| Crystal | Case | Method | Remark | Result |
|---|---|---|---|---|
| TiO2(001) (anatase, hydroxylated, terminal OH at 4.7 nm⁻²) | C atom (in C11H19O2Ti; bonded to 3 H and O) of the adsorbed product of the step O-Ti(C5Me5)(OMe)2* + H2O → O-Ti(C5Me5)(OH)(OMe)* + MeOH (earlier: Ti(C5Me5)(OMe)3 binds at O-H and loses OMe as MeOH), adsorbed at an areal density of 0.78/nm² | r2SCAN ΔSCF on r2SCAN+rVV10 geometries | its lab check passed, but had no case like this; the real surface's full reconstruction is left out; the product may have lower forms | C 1s core ionization energy (relative to the vacuum level of the surface with no adsorbate, calibrated using one experimental peak) 291.76 eV |
| bare (110)-oriented molybdenum surface | C atom (bonded to H and 2 C, and to 2 Mo of the surface) of intact adsorbed Mo(C6H6)2, adsorbed at an areal density of 0.89/nm² | PBEsol ΔSCF on r2SCAN+rVV10 geometries | its lab check passed, but had no case like this; partly dissociated, with a bond stretched by over 18% | C 1s core-level binding energy relative to E_F (calibrated against one experimental peak) 284.68 eV |
| bare (111)-oriented rhodium surface | C atom (in C2H6Al; bonded to 3 H and Al) of the adsorbed product of the step AlMe3 → AlMe2* + Me*, adsorbed at an areal density of 1.01/nm² | RPBE ΔSCF on r2SCAN+rVV10 geometries | its lab check passed, but had no case like this; the product may have lower forms | C 1s core-level binding energy relative to E_F (calibrated against one experimental peak) 283.52 eV |
| clean monoclinic HfO2(-111) surface | C atom (in C11H10Co2O5; bonded to 2 C and 2 Co) of the adsorbed product of the step CCTBA → CO* + C11H10Co2O5* (CCTBA dissociates at its Co-C bond), adsorbed at an areal density of 0.76/nm² | HSE06 ΔSCF on r2SCAN+rVV10 geometries | its lab check passed, but had no case like this; the product may have lower forms | C 1s core ionization energy (relative to the vacuum level of the surface with no adsorbate, calibrated using one experimental peak) 289.65 eV |
| low-cristobalite SiO2 (101) facet carrying trimethylsilyloxy groups at 2.4/nm² and OH at 2.4/nm² | surface C atom (bonded to 3 H, and to C of the adsorbate; 0.2 Å above the adsorbate-free surface's top heavy atom) beside reacted HCHO (turned into C2H5O (with CH3 from the slab, on Si)), adsorbed at an areal density of 0.61/nm² | r2SCAN ΔSCF on r2SCAN+rVV10 geometries | its lab check passed, but had no case like this; one of several forms of this termination; other products may be lower | C 1s core ionization energy (relative to the vacuum level of the surface with no adsorbate, calibrated using one experimental peak) 290.03 eV |
| amorphous Al2O3 with 7.2 OH per nm² | C atom (bonded to 3 H and N; one of 8 alike) of intact adsorbed Zr(NMe2)4, coverage 0.45 per nm² | r2SCAN ΔSCF on r2SCAN+rVV10 geometries | its lab check passed, but had no case like this; one small patch, and a learned potential made the glass; the surface is metastable, as it has a lower form; at best metastable, as a reacted form is lower | C 1s core ionization energy (relative to the vacuum level of the surface with no adsorbate, calibrated using one experimental peak) 290.48 eV |
| hydroxylated rutile SnO2(110), with 4.7 terminal OH and 4.7 bridging OH per nm² | C atom (in CH4GaO; bonded to 3 H and Ga) of the adsorbed product of the step O-GaMe2* + H2O → O-GaMe(OH)* + CH4 (earlier: GaMe3 binds at O-H and loses Me as CH4), coverage 0.78 per nm² | r2SCAN ΔSCF on r2SCAN+rVV10 geometries | its lab check passed, but had no case like this; the product may have lower forms | C 1s core ionization energy (relative to the vacuum level of the surface with no adsorbate, calibrated using one experimental peak) 289.34 eV |
| surface-hydroxylated bixbyite-structured In2O3(111) bearing 3.4 bridge-bonded OH per nm² | C atom (in C8H24N4Ta; bonded to 3 H and N; one of 8 alike) of the adsorbed product of the step O-H* + Ta(NMe2)5 → O-Ta(NMe2)4* + HNMe2, adsorbed at an areal density of 0.56/nm² | PBEsol ΔSCF on r2SCAN+rVV10 geometries | its lab check passed, but had no case like this; the product may have lower forms | C 1s core ionization energy (relative to the vacuum level of the surface with no adsorbate, calibrated using one experimental peak) 290.14 eV |
| clean Si(100)-p(2×2) surface with asymmetric dimers | C atom (bonded to H, 2 C and Pt; one of 2 alike) of intact adsorbed Pt(MeCp)Me3, adsorbed at an areal density of 0.85/nm² | r2SCAN ΔSCF on r2SCAN+rVV10 geometries | its lab check passed, but had no case like this; partly dissociated, with a bond stretched by over 18%; at best metastable, as a reacted form is lower | C 1s core ionization energy (relative to the vacuum level of the surface with no adsorbate, calibrated using one experimental peak) 289.70 eV |
| amorphous InGaZnO4 with 6.9 OH per nm² | C atom (bonded to 3 H and C; one of 4 alike) of intact adsorbed Hf(NEtMe)4, coverage 0.43 per nm² | PBEsol ΔSCF on r2SCAN+rVV10 geometries | its lab check passed, but had no case like this; one small patch, and a learned potential made the glass; the surface is metastable, as it has a lower form; at best metastable, as a reacted form is lower | C 1s core ionization energy (relative to the vacuum level of the surface with no adsorbate, calibrated using one experimental peak) 289.79 eV |
| β-Si3N4 (10-10) surface without adsorbates | C atom (in C2H6N; bonded to 3 H and N; one of 2 alike) of reacted Hf(NMe2)4 (split into C6H17HfN3 (on N and Si), H (on N) and C2H6N (on Si)), adsorbed at an areal density of 0.76/nm² | PBEsol ΔSCF on r2SCAN+rVV10 geometries | its lab check passed, but had no case like this; other products may be lower | C 1s core ionization energy (relative to the vacuum level of the surface with no adsorbate, calibrated using one experimental peak) 291.50 eV |
| bare cubic TaN(100), distorted | C atom (bonded to 2 H, C and S) of intact adsorbed BuSH, coverage 0.65 per nm² | r2SCAN ΔSCF on r2SCAN+rVV10 geometries | its lab check passed, but had no case like this; the thin slab distorts; the surface is metastable, as it has a lower form; the slab is probably too thin, so it may be 0.4 eV off | C 1s core-level binding energy relative to E_F (calibrated against one experimental peak) 286.26 eV |
| bare (110)-oriented tungsten surface | C atom (bonded to H, 2 C and Ru; one of 4 alike) of intact adsorbed RuCp2, adsorbed at an areal density of 0.88/nm² | RPBE ΔSCF on r2SCAN+rVV10 geometries | its lab check passed, but had no case like this; partly dissociated, with a bond stretched by over 18% | C 1s core-level binding energy relative to E_F (calibrated against one experimental peak) 284.47 eV |
| bare (0001)-oriented ruthenium surface | C atom (in C7H9; bonded to 3 H and C) of the adsorbed product of the step Ru(EtCp)2 → Ru(EtCp)* + EtCp*, adsorbed at an areal density of 0.99/nm² | r2SCAN ΔSCF on r2SCAN+rVV10 geometries | its lab check passed, but had no case like this; the product may have lower forms | C 1s core-level binding energy relative to E_F (calibrated against one experimental peak) 284.98 eV |
| clean (010)-oriented NiSi surface (Pnma convention, b shorter than a and c) | C atom (bonded to 3 H and Al, and to Ni of the surface) of intact adsorbed AlMe2(OiPr), adsorbed at an areal density of 0.44/nm² | PBEsol ΔSCF on r2SCAN+rVV10 geometries | its lab check passed, but had no case like this; the thin slab distorts; the surface is metastable, as it has a lower form; at best metastable, as a reacted form is lower | C 1s core-level binding energy relative to E_F (calibrated against one experimental peak) 283.70 eV |
| hydroxylated w-ZnO(10-10), 3.0 OH_t + 3.0 OH_b + 3.0 H2O per nm² | C atom (in C9H24HfN3; bonded to 2 H, N and C; one of 3 alike) of the adsorbed product of the step O-H* + Hf(NEtMe)4 → O-Hf(NEtMe)3* + HNEtMe, adsorbed at an areal density of 0.75/nm² | PBEsol ΔSCF on r2SCAN+rVV10 geometries | its lab check passed, but had no case like this; the product may have lower forms | C 1s core ionization energy (relative to the vacuum level of the surface with no adsorbate, calibrated using one experimental peak) 290.04 eV |
| Ge(100)-(2×1), with one OH and one H on each dimer, and every OH on the same side of the row | C atom (in C2H5Zn; bonded to 3 H and C) of reacted ZnEt2 (split into C2H6OZn (with OH from the slab, on O) and C2H5 (on Ge)), coverage 0.78 per nm² | r2SCAN ΔSCF on r2SCAN+rVV10 geometries | its lab check passed, but had no case like this; other products may be lower | C 1s core ionization energy (relative to the vacuum level of the surface with no adsorbate, calibrated using one experimental peak) 289.06 eV |
| clean GaAs(110) slab | C atom (bonded to 3 H and N; one of 2 alike) of intact adsorbed HNMe2, adsorbed at an areal density of 0.74/nm² | HSE06 ΔSCF on r2SCAN+rVV10 geometries | its lab check passed, but had no case like this | C 1s core ionization energy (relative to the vacuum level of the surface with no adsorbate, calibrated using one experimental peak) 291.15 eV |
| clean Cu2O(111) slab | C atom (in C4H10AlO; bonded to 3 H and Al) of reacted AlMe2(OiPr) (split into C4H10AlO (on Cu and O) and CH3 (on O)), adsorbed at an areal density of 0.81/nm² | PBEsol ΔSCF on r2SCAN+rVV10 geometries | its lab check passed, but had no case like this; another termination may be more stable; the surface is metastable, as it has a lower form; includes a rearrangement of the slab; other products may be lower | C 1s core ionization energy (relative to the vacuum level of the surface with no adsorbate, calibrated using one experimental peak) 288.58 eV |
| hydroxylated monoclinic ZrO2(-111), with 4.5 bridging OH per nm² | C atom (bonded to 3 H and N; C-N 1.47 Å; one of 3 alike) of intact adsorbed Zr(NEtMe)4, coverage 0.75 per nm² | PBEsol ΔSCF on r2SCAN+rVV10 geometries | its lab check passed, but had no case like this; a bond of the surface opens | C 1s core ionization energy (relative to the vacuum level of the surface with no adsorbate, calibrated using one experimental peak) 289.61 eV |
| β-Ga2O3 (010) surface without adsorbates | C atom (bonded to H, O and 2 C) of intact adsorbed iPrOH, adsorbed at an areal density of 0.73/nm² | HSE06 ΔSCF on r2SCAN+rVV10 geometries | its lab check passed, but had no case like this; the surface is metastable, as it has a lower form | C 1s core ionization energy (relative to the vacuum level of the surface with no adsorbate, calibrated using one experimental peak) 292.72 eV |